Relaxed structures from a DFT study of the etch step (*Ge)(*Si)Si(OH)2 + H2O(g) + H2O(g) → (*Si)Si(OH)3 + *GeH + H2O(g) (H2O breaking the Si-Ge back bond, with a second H2O as the proton's relay; once the site has reacted with 1 H2O) on Si0.5Ge0.5(100)-(2×1), with one H on each dimer atom

They can include metastable forms, forms that only their symmetry keeps from distorting, and reference structures, such as a clean host or a free molecule. Many lattices were held, and may come from another functional. Learned potentials proposed many of the starting structures, and made any amorphous part.

A slab (28 Ge, 26 H, 2 O and 28 Si atoms), relaxed in r2SCAN+rVV10 with the first 32 atoms held:
84
Lattice="11.0667 0 0 0 11.0667 0 0 0 27.5" pbc="T T F"
H 3.598 0.842 6.015
H 9.121 0.841 6.005
H 4.704 1.916 6.021
H 10.257 1.954 6.036
H 0.807 3.582 6.037
H 6.372 3.599 6.017
H 1.93 4.685 6.029
H 7.483 4.721 6.046
H 9.133 6.326 6.044
H 3.584 6.371 6
H 4.724 7.489 6.036
H 10.237 7.505 6.044
H 0.831 9.102 6.049
H 6.342 9.119 6.042
H 1.928 10.234 6.017
H 7.467 10.225 6.018
Ge 2.767 0 6.959
Ge 8.3 0 6.959
Si 0 2.767 6.959
Ge 5.533 2.767 6.959
Ge 2.767 5.533 6.959
Si 8.3 5.533 6.959
Si 0 8.3 6.959
Si 5.533 8.3 6.959
Si 1.383 1.383 8.343
Ge 6.917 1.383 8.343
Si 4.15 4.15 8.343
Ge 9.683 4.15 8.343
Si 1.383 6.917 8.343
Si 6.917 6.917 8.343
Ge 4.15 9.683 8.343
Ge 9.683 9.683 8.343
Si 5.541 -0.001 9.717
Si 2.743 2.802 9.675
Si 0.04 5.518 9.706
Ge 5.528 5.539 9.728
Ge 2.753 8.28 9.745
Si 8.264 8.279 9.689
Ge 11.065 0.046 9.763
Ge 8.335 2.738 9.791
Ge 4.145 1.414 11.038
Ge 9.644 6.872 11.036
Si 1.377 4.132 11.098
Si 6.933 4.165 11.063
Si 1.398 9.706 11.064
Ge 6.898 9.658 11.124
Si 9.718 1.398 11.236
Ge 4.155 6.922 11.235
Ge 5.572 2.829 12.447
Si 8.232 5.504 12.426
Ge 11.05 8.324 12.373
Si 2.771 11.063 12.367
Si 0.07 2.78 12.544
Ge 2.711 5.476 12.61
Si 5.538 8.337 12.623
Ge 8.323 11.019 12.594
Si 1.454 1.298 13.815
Si 4.073 9.776 13.848
Ge 6.839 1.372 13.935
Ge 9.679 4.217 13.86
Si 6.963 6.885 13.852
Ge 1.284 6.985 13.937
Si 9.77 9.614 13.909
Ge 4.207 4.114 13.996
Si 4.981 0.446 15.133
Ge 8.792 7.796 15.135
Ge 2.243 8.894 15.125
Si 0.494 10.607 15.055
Ge 3.248 2.181 15.159
Ge 8.494 2.587 15.233
Si 10.52 6.056 15.154
Si 5.503 5.689 15.266
H 9.542 1.554 15.705
O 4.495 6.863 15.833
H 5.334 0.034 16.523
H 0.166 11.005 16.455
H 2.809 2.499 16.607
H 7.972 3.181 16.569
H 6.765 4.293 16.559
O 6.161 5.046 16.623
H 10.855 5.658 16.553
H 8.369 8.171 16.572
H 2.578 8.619 16.608
H 4.091 6.703 16.693

A slab (28 Ge, 30 H, 4 O and 28 Si atoms), relaxed in r2SCAN+rVV10 with the first 32 atoms held:
90
Lattice="11.0667 0 0 0 11.0667 0 0 0 27.5" pbc="T T F"
H 3.598 0.842 6.015
H 9.121 0.841 6.005
H 4.704 1.916 6.021
H 10.257 1.954 6.036
H 0.807 3.582 6.037
H 6.372 3.599 6.017
H 1.93 4.685 6.029
H 7.483 4.721 6.046
H 9.133 6.326 6.044
H 3.584 6.371 6
H 4.724 7.489 6.036
H 10.237 7.505 6.044
H 0.831 9.102 6.049
H 6.342 9.119 6.042
H 1.928 10.234 6.017
H 7.467 10.225 6.018
Ge 2.767 0 6.959
Ge 8.3 0 6.959
Si 0 2.767 6.959
Ge 5.533 2.767 6.959
Ge 2.767 5.533 6.959
Si 8.3 5.533 6.959
Si 0 8.3 6.959
Si 5.533 8.3 6.959
Si 1.383 1.383 8.343
Ge 6.917 1.383 8.343
Si 4.15 4.15 8.343
Ge 9.683 4.15 8.343
Si 1.383 6.917 8.343
Si 6.917 6.917 8.343
Ge 4.15 9.683 8.343
Ge 9.683 9.683 8.343
Si 2.735 2.805 9.673
Si 0.03 5.518 9.726
Ge 5.534 5.537 9.729
Ge 2.767 8.271 9.741
Si 8.262 8.275 9.689
Si 5.539 11.064 9.711
Ge 11.065 0.048 9.757
Ge 8.332 2.749 9.791
Ge 4.144 1.413 11.02
Si 1.402 9.698 11.037
Si 1.396 4.15 11.115
Si 6.912 4.145 11.078
Ge 9.6 6.857 11.069
Ge 6.904 9.66 11.117
Si 9.721 1.409 11.223
Ge 4.15 6.9 11.242
Si 2.761 0 12.339
Ge 0.002 8.31 12.342
Si 0.067 2.789 12.535
Ge 5.521 2.835 12.454
Si 8.173 5.48 12.494
Si 5.531 8.349 12.61
Ge 8.334 11.031 12.575
Ge 2.808 5.397 12.657
Si 1.48 1.332 13.795
Si 4.084 9.803 13.819
Ge 6.842 1.374 13.9
Ge 9.677 4.21 13.879
Ge 1.325 6.96 13.879
Si 6.947 6.956 13.921
Si 9.831 9.658 13.857
Ge 4.468 4.269 14.132
Ge 3.318 2.255 15.04
Si 0.515 10.66 15.039
Si 4.989 0.462 15.11
Si 10.566 6.064 15.126
Ge 8.895 7.847 15.075
Ge 2.226 8.918 15.052
Ge 8.409 2.644 15.25
H 9.401 1.68 15.943
Si 5.753 6.56 15.9
O 4.023 6.442 16.159
H 3.606 7.289 16.444
H 0.176 11.016 16.447
H 5.317 0.046 16.506
H 2.816 2.413 16.532
H 7.721 3.348 16.456
H 10.883 5.701 16.541
H 8.544 8.244 16.54
H 2.624 8.613 16.544
H 6.848 4.712 16.599
H 6.622 8.505 16.645
O 5.782 8.032 16.652
H 3.758 5.596 16.832
O 6.294 5.422 16.963
H 3.382 3.783 17.258
O 3.709 4.597 17.7
H 4.672 4.481 17.805

A slab (28 Ge, 30 H, 4 O and 28 Si atoms), relaxed in r2SCAN+rVV10 with the first 32 atoms held:
90
Lattice="11.0667 0 0 0 11.0667 0 0 0 27.5" pbc="T T F"
H 3.598 0.842 6.015
H 9.121 0.841 6.005
H 4.704 1.916 6.021
H 10.257 1.954 6.036
H 0.807 3.582 6.037
H 6.372 3.599 6.017
H 1.93 4.685 6.029
H 7.483 4.721 6.046
H 9.133 6.326 6.044
H 3.584 6.371 6
H 4.724 7.489 6.036
H 10.237 7.505 6.044
H 0.831 9.102 6.049
H 6.342 9.119 6.042
H 1.928 10.234 6.017
H 7.467 10.225 6.018
Ge 2.767 0 6.959
Ge 8.3 0 6.959
Si 0 2.767 6.959
Ge 5.533 2.767 6.959
Ge 2.767 5.533 6.959
Si 8.3 5.533 6.959
Si 0 8.3 6.959
Si 5.533 8.3 6.959
Si 1.383 1.383 8.343
Ge 6.917 1.383 8.343
Si 4.15 4.15 8.343
Ge 9.683 4.15 8.343
Si 1.383 6.917 8.343
Si 6.917 6.917 8.343
Ge 4.15 9.683 8.343
Ge 9.683 9.683 8.343
Si 2.734 2.806 9.673
Si 0.029 5.518 9.734
Ge 5.536 5.537 9.728
Ge 2.773 8.261 9.738
Si 8.264 8.276 9.691
Si 5.541 11.064 9.706
Ge 11.062 0.047 9.754
Ge 8.327 2.755 9.793
Ge 4.142 1.408 11.011
Si 1.401 9.686 11.021
Si 1.401 4.147 11.123
Si 6.911 4.155 11.089
Ge 9.59 6.852 11.082
Ge 6.911 9.672 11.112
Si 9.714 1.408 11.216
Ge 4.165 6.903 11.245
Ge 0.011 8.302 12.338
Si 2.748 11.061 12.318
Ge 5.528 2.814 12.442
Si 0.054 2.785 12.525
Si 8.152 5.492 12.528
Si 5.546 8.366 12.602
Ge 8.34 11.031 12.585
Ge 2.821 5.406 12.666
Si 1.45 1.305 13.766
Si 4.076 9.808 13.796
Ge 6.852 1.384 13.909
Ge 9.67 4.199 13.879
Ge 1.342 6.958 13.881
Si 9.848 9.652 13.854
Si 6.935 7.005 13.963
Ge 4.437 4.202 14.11
Ge 3.235 2.235 15.032
Si 0.522 10.644 15.037
Si 4.956 0.497 15.073
Si 10.579 6.051 15.107
Ge 8.93 7.849 15.078
Ge 2.244 8.907 15.062
Ge 8.364 2.699 15.285
H 9.322 1.755 16.047
Si 5.873 6.99 16.06
H 4.956 3.952 16.197
H 5.769 9.287 16.194
H 7.625 3.504 16.383
O 4.325 6.466 16.407
H 0.184 11.019 16.441
H 5.283 0.07 16.473
H 2.768 2.439 16.503
H 10.892 5.691 16.526
H 3.689 7.189 16.535
H 2.645 8.602 16.545
H 8.622 8.211 16.552
O 5.955 8.486 16.7
H 7.663 5.963 17.027
O 6.704 5.987 17.123
O 4.984 4.161 17.223
H 4.367 4.955 17.195
H 5.866 4.676 17.308

A slab (28 Ge, 30 H, 4 O and 28 Si atoms), relaxed in r2SCAN+rVV10 with the first 32 atoms held:
90
Lattice="11.0667 0 0 0 11.0667 0 0 0 27.5" pbc="T T F"
H 3.598 0.842 6.015
H 9.121 0.841 6.005
H 4.704 1.916 6.021
H 10.257 1.954 6.036
H 0.807 3.582 6.037
H 6.372 3.599 6.017
H 1.93 4.685 6.029
H 7.483 4.721 6.046
H 9.133 6.326 6.044
H 3.584 6.371 6
H 4.724 7.489 6.036
H 10.237 7.505 6.044
H 0.831 9.102 6.049
H 6.342 9.119 6.042
H 1.928 10.234 6.017
H 7.467 10.225 6.018
Ge 2.767 0 6.959
Ge 8.3 0 6.959
Si 0 2.767 6.959
Ge 5.533 2.767 6.959
Ge 2.767 5.533 6.959
Si 8.3 5.533 6.959
Si 0 8.3 6.959
Si 5.533 8.3 6.959
Si 1.383 1.383 8.343
Ge 6.917 1.383 8.343
Si 4.15 4.15 8.343
Ge 9.683 4.15 8.343
Si 1.383 6.917 8.343
Si 6.917 6.917 8.343
Ge 4.15 9.683 8.343
Ge 9.683 9.683 8.343
Si 2.734 2.807 9.67
Si 0.02 5.525 9.725
Ge 5.534 5.537 9.729
Ge 2.765 8.275 9.741
Si 8.265 8.277 9.697
Si 5.55 11.047 9.697
Ge 11.063 0.047 9.761
Ge 8.333 2.752 9.795
Ge 4.126 1.368 10.98
Si 1.398 9.693 11.044
Si 1.38 4.145 11.107
Si 6.923 4.164 11.085
Ge 9.596 6.857 11.086
Ge 6.913 9.67 11.126
Si 9.719 1.409 11.232
Ge 4.187 6.94 11.238
Si 2.76 11.053 12.346
Ge 5.563 2.735 12.368
Ge 0.004 8.307 12.36
Si 0.061 2.79 12.544
Si 8.164 5.499 12.528
Ge 2.74 5.499 12.6
Si 5.56 8.369 12.637
Ge 8.335 11.036 12.603
Si 1.463 1.309 13.788
Si 4.087 9.806 13.835
Ge 6.847 1.386 13.942
Ge 4.177 3.998 13.866
Ge 9.67 4.205 13.887
Ge 1.324 6.991 13.937
Si 9.839 9.655 13.877
Si 6.948 6.977 13.972
H 5.259 4.737 14.662
Si 0.534 10.635 15.047
Si 4.978 0.471 15.134
Ge 3.235 2.173 15.143
Si 10.561 6.056 15.136
Ge 8.904 7.857 15.099
Ge 2.271 8.907 15.121
Ge 8.356 2.722 15.298
H 9.314 1.753 16.028
Si 5.813 6.812 16.04
O 4.28 6.302 16.265
H 7.616 3.527 16.383
O 5.791 8.419 16.386
H 0.184 11.037 16.441
H 5.298 0.08 16.535
H 10.88 5.682 16.548
H 2.735 2.522 16.559
H 4.207 5.399 16.632
H 8.563 8.221 16.565
H 2.65 8.618 16.593
H 5.007 8.721 16.859
O 6.694 5.937 17.142
H 7.649 6.062 17.137
O 4.904 3.881 17.499
H 5.726 4.384 17.638
H 4.595 3.626 18.373

A slab (28 Ge, 30 H, 4 O and 28 Si atoms), relaxed in r2SCAN+rVV10 with the first 32 atoms held:
90
Lattice="11.0667 0 0 0 11.0667 0 0 0 27.5" pbc="T T F"
H 3.598 0.842 6.015
H 9.121 0.841 6.005
H 4.704 1.916 6.021
H 10.257 1.954 6.036
H 0.807 3.582 6.037
H 6.372 3.599 6.017
H 1.93 4.685 6.029
H 7.483 4.721 6.046
H 9.133 6.326 6.044
H 3.584 6.371 6
H 4.724 7.489 6.036
H 10.237 7.505 6.044
H 0.831 9.102 6.049
H 6.342 9.119 6.042
H 1.928 10.234 6.017
H 7.467 10.225 6.018
Ge 2.767 0 6.959
Ge 8.3 0 6.959
Si 0 2.767 6.959
Ge 5.533 2.767 6.959
Ge 2.767 5.533 6.959
Si 8.3 5.533 6.959
Si 0 8.3 6.959
Si 5.533 8.3 6.959
Si 1.383 1.383 8.343
Ge 6.917 1.383 8.343
Si 4.15 4.15 8.343
Ge 9.683 4.15 8.343
Si 1.383 6.917 8.343
Si 6.917 6.917 8.343
Ge 4.15 9.683 8.343
Ge 9.683 9.683 8.343
Si 5.543 -0.001 9.715
Si 2.746 2.8 9.675
Si 0.041 5.515 9.705
Ge 5.531 5.536 9.729
Ge 2.753 8.279 9.743
Si 8.267 8.276 9.689
Ge 11.061 0.05 9.764
Ge 8.333 2.739 9.795
Ge 4.153 1.416 11.039
Ge 9.641 6.861 11.037
Si 1.374 4.124 11.094
Si 6.931 4.163 11.074
Si 1.396 9.704 11.056
Ge 6.909 9.666 11.119
Si 9.714 1.401 11.242
Ge 4.155 6.92 11.231
Si 8.234 5.498 12.441
Ge 11.045 8.323 12.364
Si 2.767 11.065 12.353
Si 0.062 2.788 12.548
Ge 5.576 2.825 12.466
Ge 2.71 5.469 12.599
Si 5.541 8.348 12.603
Ge 8.315 11.029 12.606
Si 1.461 1.302 13.803
Si 6.964 6.911 13.84
Si 4.088 9.795 13.826
Ge 9.664 4.203 13.893
Ge 1.275 6.971 13.919
Si 9.773 9.612 13.908
Ge 6.853 1.39 13.974
Ge 4.202 4.126 13.999
Si 0.498 10.615 15.05
Si 4.983 0.453 15.145
Ge 8.795 7.8 15.139
Ge 2.241 8.897 15.083
Ge 3.246 2.181 15.156
Si 5.621 5.606 15.25
Si 10.516 6.055 15.158
Ge 8.579 2.51 15.272
H 9.671 1.407 15.355
H 4.171 7.28 15.882
O 6.624 4.775 16.215
O 4.675 6.545 16.255
H 5.304 0.009 16.531
H 2.647 8.564 16.547
H 0.212 10.977 16.468
H 2.757 2.47 16.595
H 10.87 5.679 16.559
H 8.369 8.177 16.574
H 8.278 2.893 16.726
H 6.237 4.112 16.847
H 3.765 5.603 17.528
O 5.385 3.094 17.849
H 2.575 4.648 17.756
H 4.614 3.674 18.07
O 3.419 4.916 18.133
H 5.818 2.896 18.685

A slab (28 Ge, 30 H, 4 O and 28 Si atoms), relaxed in r2SCAN+rVV10 with the first 32 atoms held:
90
Lattice="11.0667 0 0 0 11.0667 0 0 0 27.5" pbc="T T F"
H 3.598 0.842 6.015
H 9.121 0.841 6.005
H 4.704 1.916 6.021
H 10.257 1.954 6.036
H 0.807 3.582 6.037
H 6.372 3.599 6.017
H 1.93 4.685 6.029
H 7.483 4.721 6.046
H 9.133 6.326 6.044
H 3.584 6.371 6
H 4.724 7.489 6.036
H 10.237 7.505 6.044
H 0.831 9.102 6.049
H 6.342 9.119 6.042
H 1.928 10.234 6.017
H 7.467 10.225 6.018
Ge 2.767 0 6.959
Ge 8.3 0 6.959
Si 0 2.767 6.959
Ge 5.533 2.767 6.959
Ge 2.767 5.533 6.959
Si 8.3 5.533 6.959
Si 0 8.3 6.959
Si 5.533 8.3 6.959
Si 1.383 1.383 8.343
Ge 6.917 1.383 8.343
Si 4.15 4.15 8.343
Ge 9.683 4.15 8.343
Si 1.383 6.917 8.343
Si 6.917 6.917 8.343
Ge 4.15 9.683 8.343
Ge 9.683 9.683 8.343
Si 2.744 2.8 9.676
Si 0.04 5.517 9.705
Ge 5.529 5.537 9.728
Ge 2.754 8.278 9.744
Si 8.265 8.277 9.69
Si 5.543 11.063 9.715
Ge 11.064 0.047 9.764
Ge 8.334 2.74 9.792
Ge 4.149 1.41 11.036
Ge 9.644 6.866 11.038
Si 1.372 4.128 11.095
Si 6.934 4.166 11.068
Si 1.399 9.705 11.06
Ge 6.902 9.66 11.124
Si 9.715 1.4 11.238
Ge 4.154 6.921 11.234
Ge 5.578 2.819 12.448
Si 8.236 5.501 12.436
Ge 11.049 8.325 12.369
Si 2.774 11.059 12.364
Si 0.061 2.787 12.548
Ge 2.708 5.47 12.6
Si 5.539 8.339 12.617
Ge 8.317 11.029 12.599
Si 1.448 1.293 13.805
Si 6.963 6.895 13.845
Si 4.078 9.774 13.846
Ge 9.658 4.199 13.885
Ge 1.289 6.985 13.929
Si 9.774 9.622 13.904
Ge 6.858 1.392 13.958
Ge 4.217 4.124 13.979
Si 4.998 0.44 15.13
Ge 3.262 2.169 15.119
Si 10.504 6.069 15.13
Ge 8.785 7.813 15.129
Ge 2.25 8.89 15.124
Si 0.501 10.603 15.056
Ge 8.523 2.56 15.291
Si 5.54 5.677 15.252
H 9.612 1.481 15.524
O 4.495 6.777 15.888
H 3.708 6.386 16.31
O 6.412 4.926 16.409
H 5.316 0.042 16.532
H 0.184 10.998 16.46
H 2.806 2.476 16.581
H 10.828 5.698 16.552
H 8.378 8.181 16.572
H 2.59 8.595 16.603
H 8.095 3.064 16.672
H 2.479 4.342 16.716
O 2.502 5.219 17.134
H 1.586 5.534 17.105
H 5.924 4.751 17.246
H 3.958 4.947 18.36
O 4.849 4.693 18.657
H 5.124 5.399 19.249

A slab (28 Ge, 30 H, 4 O and 28 Si atoms), relaxed in r2SCAN+rVV10 with the first 32 atoms held:
90
Lattice="11.0667 0 0 0 11.0667 0 0 0 27.5" pbc="T T F"
H 3.598 0.842 6.015
H 9.121 0.841 6.005
H 4.704 1.916 6.021
H 10.257 1.954 6.036
H 0.807 3.582 6.037
H 6.372 3.599 6.017
H 1.93 4.685 6.029
H 7.483 4.721 6.046
H 9.133 6.326 6.044
H 3.584 6.371 6
H 4.724 7.489 6.036
H 10.237 7.505 6.044
H 0.831 9.102 6.049
H 6.342 9.119 6.042
H 1.928 10.234 6.017
H 7.467 10.225 6.018
Ge 2.767 0 6.959
Ge 8.3 0 6.959
Si 0 2.767 6.959
Ge 5.533 2.767 6.959
Ge 2.767 5.533 6.959
Si 8.3 5.533 6.959
Si 0 8.3 6.959
Si 5.533 8.3 6.959
Si 1.383 1.383 8.343
Ge 6.917 1.383 8.343
Si 4.15 4.15 8.343
Ge 9.683 4.15 8.343
Si 1.383 6.917 8.343
Si 6.917 6.917 8.343
Ge 4.15 9.683 8.343
Ge 9.683 9.683 8.343
Si 2.743 2.803 9.674
Si 0.039 5.518 9.705
Ge 5.526 5.54 9.728
Ge 2.753 8.279 9.746
Si 8.264 8.279 9.689
Si 5.541 11.065 9.716
Ge -0.001 0.045 9.763
Ge 8.333 2.74 9.792
Ge 4.145 1.414 11.035
Ge 9.644 6.871 11.037
Si 1.378 4.135 11.095
Si 6.931 4.167 11.065
Si 1.398 9.703 11.064
Ge 6.897 9.656 11.124
Si 9.716 1.398 11.234
Ge 4.153 6.921 11.238
Ge 5.569 2.83 12.447
Si 8.229 5.509 12.428
Ge 11.053 8.319 12.376
Si 2.774 11.061 12.362
Si 0.072 2.78 12.536
Ge 2.709 5.473 12.612
Si 5.537 8.338 12.624
Ge 8.324 11.017 12.591
Si 1.449 1.292 13.804
Si 4.072 9.775 13.846
Ge 6.84 1.371 13.93
Ge 9.681 4.218 13.851
Si 6.963 6.89 13.858
Ge 1.296 6.99 13.945
Si 9.772 9.615 13.907
Ge 4.208 4.119 13.999
Si 4.986 0.442 15.131
Ge 3.247 2.171 15.139
Si 10.518 6.061 15.144
Ge 8.791 7.804 15.138
Ge 2.25 8.9 15.137
Si 0.496 10.605 15.051
Ge 8.504 2.583 15.222
Si 5.479 5.721 15.262
H 9.558 1.557 15.693
O 4.473 6.855 15.834
H 0.159 11.009 16.448
H 5.333 0.04 16.525
H 6.912 4.383 16.452
H 10.847 5.65 16.546
H 3.748 6.561 16.458
H 2.776 2.464 16.59
H 7.992 3.178 16.564
O 6.188 5.014 16.589
H 8.372 8.176 16.576
H 2.59 8.634 16.613
H 1.807 5.7 17.263
O 2.679 5.994 17.546
H 5.061 4.347 17.877
H 3.133 5.217 17.955
H 4.1 3.171 18.125
O 4.314 4.056 18.438

A slab (28 Ge, 28 H, 3 O and 28 Si atoms), relaxed in r2SCAN+rVV10 with the first 32 atoms held:
87
Lattice="11.0667 0 0 0 11.0667 0 0 0 27.5" pbc="T T F"
H 3.598 0.842 6.015
H 9.121 0.841 6.005
H 4.704 1.916 6.021
H 10.257 1.954 6.036
H 0.807 3.582 6.037
H 6.372 3.599 6.017
H 1.93 4.685 6.029
H 7.483 4.721 6.046
H 9.133 6.326 6.044
H 3.584 6.371 6
H 4.724 7.489 6.036
H 10.237 7.505 6.044
H 0.831 9.102 6.049
H 6.342 9.119 6.042
H 1.928 10.234 6.017
H 7.467 10.225 6.018
Ge 2.767 0 6.959
Ge 8.3 0 6.959
Si 0 2.767 6.959
Ge 5.533 2.767 6.959
Ge 2.767 5.533 6.959
Si 8.3 5.533 6.959
Si 0 8.3 6.959
Si 5.533 8.3 6.959
Si 1.383 1.383 8.343
Ge 6.917 1.383 8.343
Si 4.15 4.15 8.343
Ge 9.683 4.15 8.343
Si 1.383 6.917 8.343
Si 6.917 6.917 8.343
Ge 4.15 9.683 8.343
Ge 9.683 9.683 8.343
Si 2.732 2.808 9.671
Si 0.025 5.522 9.726
Ge 5.534 5.536 9.729
Ge 2.764 8.276 9.744
Si 8.264 8.275 9.693
Si 5.548 11.047 9.696
Ge 11.065 0.049 9.761
Ge 8.336 2.751 9.795
Ge 4.121 1.365 10.979
Si 1.396 9.696 11.049
Si 1.386 4.146 11.117
Si 6.924 4.161 11.082
Ge 9.595 6.853 11.077
Ge 6.908 9.666 11.119
Si 9.724 1.413 11.232
Ge 4.182 6.933 11.239
Ge 5.56 2.732 12.36
Ge 11.06 8.306 12.353
Si 2.758 11.058 12.356
Si 8.161 5.504 12.52
Si 0.062 2.796 12.558
Ge 2.748 5.495 12.62
Si 5.554 8.364 12.631
Ge 8.34 11.028 12.584
Si 1.465 1.316 13.81
Si 4.078 9.793 13.837
Ge 6.838 1.361 13.914
Ge 4.194 3.985 13.886
Ge 9.663 4.219 13.895
Ge 1.303 6.988 13.93
Si 9.825 9.649 13.871
Si 6.938 6.973 13.964
H 5.315 4.673 14.683
Si 0.507 10.642 15.049
Si 4.992 0.44 15.136
Ge 8.881 7.854 15.1
Ge 2.239 8.919 15.103
Ge 3.257 2.159 15.165
Si 10.547 6.066 15.155
Ge 8.358 2.686 15.266
O 4.13 6.37 15.86
H 9.318 1.729 16.008
Si 5.735 6.702 15.98
H 7.598 3.417 16.4
H 3.593 6.952 16.415
H 0.155 11.031 16.445
H 5.349 0.036 16.524
H 2.823 2.541 16.595
H 10.878 5.699 16.562
O 5.712 8.215 16.63
H 8.542 8.256 16.56
H 2.6 8.619 16.584
H 6.836 4.883 16.762
O 6.532 5.755 17.044
H 6.553 8.548 16.958

A slab (28 Ge, 28 H, 3 O and 28 Si atoms), relaxed in r2SCAN+rVV10 with the first 32 atoms held:
87
Lattice="11.0667 0 0 0 11.0667 0 0 0 27.5" pbc="T T F"
H 3.598 0.842 6.015
H 9.121 0.841 6.005
H 4.704 1.916 6.021
H 10.257 1.954 6.036
H 0.807 3.582 6.037
H 6.372 3.599 6.017
H 1.93 4.685 6.029
H 7.483 4.721 6.046
H 9.133 6.326 6.044
H 3.584 6.371 6
H 4.724 7.489 6.036
H 10.237 7.505 6.044
H 0.831 9.102 6.049
H 6.342 9.119 6.042
H 1.928 10.234 6.017
H 7.467 10.225 6.018
Ge 2.767 0 6.959
Ge 8.3 0 6.959
Si 0 2.767 6.959
Ge 5.533 2.767 6.959
Ge 2.767 5.533 6.959
Si 8.3 5.533 6.959
Si 0 8.3 6.959
Si 5.533 8.3 6.959
Si 1.383 1.383 8.343
Ge 6.917 1.383 8.343
Si 4.15 4.15 8.343
Ge 9.683 4.15 8.343
Si 1.383 6.917 8.343
Si 6.917 6.917 8.343
Ge 4.15 9.683 8.343
Ge 9.683 9.683 8.343
Si 2.732 2.807 9.671
Si 0.024 5.522 9.726
Ge 5.535 5.536 9.729
Ge 2.763 8.277 9.742
Si 8.264 8.274 9.694
Si 5.549 11.046 9.697
Ge 11.063 0.05 9.761
Ge 8.335 2.752 9.796
Ge 4.124 1.368 10.981
Si 1.396 9.696 11.047
Si 1.382 4.143 11.115
Si 6.923 4.162 11.084
Ge 9.592 6.85 11.079
Ge 6.911 9.666 11.121
Si 9.723 1.412 11.233
Ge 4.182 6.934 11.237
Ge 11.061 8.307 12.35
Ge 5.561 2.735 12.365
Si 2.757 11.059 12.353
Si 8.164 5.497 12.528
Si 0.058 2.797 12.559
Ge 2.744 5.494 12.611
Si 5.555 8.364 12.63
Ge 8.335 11.034 12.589
Si 1.464 1.316 13.807
Si 4.081 9.797 13.832
Ge 6.849 1.378 13.925
Ge 4.191 3.995 13.882
Ge 9.655 4.203 13.907
Ge 1.301 6.982 13.927
Si 9.826 9.652 13.867
Si 6.94 6.974 13.966
H 5.298 4.7 14.675
Si 0.509 10.641 15.047
Si 4.994 0.447 15.127
Ge 8.891 7.853 15.095
Ge 2.24 8.918 15.09
Ge 3.257 2.163 15.156
Si 10.547 6.057 15.153
Ge 8.362 2.683 15.303
H 9.347 1.68 15.948
O 4.161 6.314 16.033
Si 5.755 6.71 15.987
H 7.642 3.425 16.437
H 3.604 7.032 16.367
H 0.164 11.02 16.448
H 5.339 0.041 16.518
H 2.823 2.537 16.59
H 10.881 5.705 16.563
O 5.717 8.235 16.619
H 8.543 8.262 16.554
H 2.615 8.608 16.57
H 6.568 8.662 16.76
O 6.63 5.668 16.898
H 6.21 5.327 17.694

A slab (28 Ge, 28 H, 3 O and 28 Si atoms), relaxed in r2SCAN+rVV10 with the first 32 atoms held:
87
Lattice="11.0667 0 0 0 11.0667 0 0 0 27.5" pbc="T T F"
H 3.598 0.842 6.015
H 9.121 0.841 6.005
H 4.704 1.916 6.021
H 10.257 1.954 6.036
H 0.807 3.582 6.037
H 6.372 3.599 6.017
H 1.93 4.685 6.029
H 7.483 4.721 6.046
H 9.133 6.326 6.044
H 3.584 6.371 6
H 4.724 7.489 6.036
H 10.237 7.505 6.044
H 0.831 9.102 6.049
H 6.342 9.119 6.042
H 1.928 10.234 6.017
H 7.467 10.225 6.018
Ge 2.767 0 6.959
Ge 8.3 0 6.959
Si 0 2.767 6.959
Ge 5.533 2.767 6.959
Ge 2.767 5.533 6.959
Si 8.3 5.533 6.959
Si 0 8.3 6.959
Si 5.533 8.3 6.959
Si 1.383 1.383 8.343
Ge 6.917 1.383 8.343
Si 4.15 4.15 8.343
Ge 9.683 4.15 8.343
Si 1.383 6.917 8.343
Si 6.917 6.917 8.343
Ge 4.15 9.683 8.343
Ge 9.683 9.683 8.343
Si 2.732 2.808 9.672
Si 0.021 5.524 9.725
Ge 5.533 5.538 9.728
Ge 2.764 8.277 9.743
Si 8.263 8.276 9.696
Si 5.548 11.046 9.696
Ge -0.001 0.046 9.762
Ge 8.337 2.75 9.793
Ge 4.118 1.361 10.981
Si 1.379 4.148 11.112
Si 6.929 4.167 11.077
Ge 9.597 6.857 11.081
Si 1.398 9.694 11.05
Ge 6.905 9.665 11.124
Si 9.723 1.41 11.231
Ge 4.184 6.937 11.24
Ge 5.577 2.723 12.348
Ge 0.002 8.304 12.358
Si 2.759 11.051 12.363
Si 8.16 5.507 12.522
Si 0.061 2.793 12.553
Ge 2.734 5.506 12.61
Si 5.553 8.365 12.642
Ge 8.342 11.025 12.587
Si 1.452 1.305 13.806
Ge 4.179 3.968 13.839
Ge 6.841 1.361 13.92
Ge 9.666 4.218 13.887
Si 9.831 9.648 13.871
Si 4.067 9.784 13.854
Ge 1.314 7.002 13.95
Si 6.934 6.966 13.976
H 5.253 4.688 14.679
Si 4.989 0.442 15.135
Ge 3.248 2.152 15.145
Ge 8.888 7.85 15.093
Si 0.513 10.631 15.055
Si 10.552 6.06 15.151
Ge 2.253 8.908 15.161
Ge 8.347 2.707 15.267
O 4.103 6.506 15.954
Si 5.722 6.764 16.008
H 9.287 1.769 16.056
H 3.819 5.597 16.085
H 7.562 3.477 16.36
H 0.133 11.048 16.436
H 5.342 0.065 16.531
H 2.827 2.568 16.574
H 10.869 5.688 16.561
H 8.55 8.25 16.555
O 5.727 8.309 16.557
H 2.6 8.639 16.633
H 6.595 8.686 16.734
H 6.91 4.998 16.78
O 6.46 5.793 17.093
